Compound, Symmetry, Theory, Mass that the first step takes up as Mg [%]
ScHf6N, "C2/c, No. 15", DFT (r2SCAN), 0.9
Lu3Pd2In3, "P-62m, No. 189", DFT (r2SCAN), 2.8